DFT results

BaEuCu2Ga4 in Amm2 by MACE-MPA-0 (machine-learned potential) -> aggregate shear-wave velocity VS 1.660 km/s, Debye temperature from elastic wave velocities 197.7 K
CdIn4MnRh6 in Cmmm by PET-OMat-S (machine-learned potential) -> aggregate shear-wave velocity VS 2.408 km/s, Debye temperature from elastic wave velocities 315.6 K
C4Hf6NZr2 in C2/m by PET-MAD-S 1.6 (machine-learned potential) -> aggregate shear-wave velocity VS 3.154 km/s, Debye temperature from elastic wave velocities 418.0 K
BaFe2O6Sr2 in I4/mmm by DFT-PBEsol (remark: not the ground state) -> aggregate shear-wave velocity VS 3.239 km/s, Debye temperature from elastic wave velocities 445.6 K